{"formula": "LiMgSCl", "sg": "Pmn2_1", "xc": "hybrid DFT (HSE06)", "calculated least direct gap [eV]": 4.96}
{"formula": "NiHfTe2", "sg": "P3m1", "xc": "DFT (r2SCAN)", "density [g/cm³]": 7.67, "energy above competing phases [meV/atom]": -80, "cohesive energy [eV/atom]": 4.71}
{"formula": "Na3Sc(BO3)2", "sg": "P2_1/c", "xc": "DFT (r2SCAN)", "remark": "without LO-TO splitting", "highest zone-center phonon [cm-1]": 1391}
{"formula": "LiAgSn2Te3", "sg": "R3m", "xc": "r²SCAN+rVV10", "magnetic moment [μB/atom]": 0.00}
{"formula": "Cs4GeI3Br3", "sg": "R3c", "xc": "DD-r²SCANH with spin-orbit coupling", "excess of the least direct gap over the band gap by DD-r2SCANH [eV]": 0.00}
{"formula": "stannite Cu2CdSiTe4", "sg": "I-42m", "xc": "HSE06 with spin-orbit coupling", "calculated band gap [eV]": 1.07}
{"formula": "Li2NbSbO6", "sg": "C2", "xc": "DFT (r2SCAN)", "electronic permittivity": 3.79, "lowest optical vibration at Γ [cm⁻¹]": 81, "highest vibration at Γ, with the longitudinal shift [cm⁻¹]": 752, "lowest polar vibration [cm⁻¹]": 81, "static birefringence": 1.91}
{"formula": "LiZr3C2O2", "sg": "R-3m", "xc": "DFT (r2SCAN)", "formation energy [eV/atom]": -1.98}
{"formula": "Li2NbS3", "sg": "P-1", "xc": "DFT (r2SCAN)", "electron effective mass [m_e]": 1.11}
{"formula": "PrTiN2", "sg": "Pmmn", "xc": "DFT-PBEsol", "mean linear thermal expansion at 300 K in the full quasi-harmonic approximation by PBEsol [10⁻⁶/K]": 8.4}
{"formula": "NbOsSb", "sg": "F-43m", "case": "element: Sb", "xc": "PBEsol, harmonic", "lowest optical phonon at Γ (negative if imaginary) by PBEsol [cm⁻¹]": 189, "highest phonon at Γ without the LO shift by PBEsol [cm⁻¹]": 199, "lowest phonon among the waves that double the cell (negative if imaginary) by PBEsol [cm⁻¹]": 95, "most imaginary phonon (negative, or 0 if there is none) by PBEsol [cm⁻¹]": 0, "top of the phonon spectrum by PBEsol [cm⁻¹]": 258, "mean phonon frequency by PBEsol [cm⁻¹]": 171}
{"formula": "Cs2PtP2", "sg": "Cmcm", "xc": "hybrid DFT (HSE06)", "calculated least direct gap [eV]": 1.71}
{"formula": "NaYbNiH4", "sg": "I4mm", "xc": "DFT (r2SCAN)", "volume [Å³/atom]": 10.1}
{"formula": "YAuSiH", "sg": "P3m1", "xc": "DFT-PBEsol", "formation energy [eV/atom]": -0.72}
{"formula": "InF3", "sg": "Imma", "experimental value": "InF3 (R-3c): band gap = 8.2 eV", "xc": "hybrid DFT (HSE06)", "calculated band gap [eV]": 6.32}
{"formula": "MgNi6ZnN2", "sg": "Fm-3m", "xc": "phonons alone in PBEsol, at 300 K", "mean free path of electrons at 300 K [nm]": 3.4}